Simulation summary

orthorhombic Pd2AlPb3 (space group Fmm2)
functional: DFT-PBEsol
mean atomic volume: 21.2 Å³/atom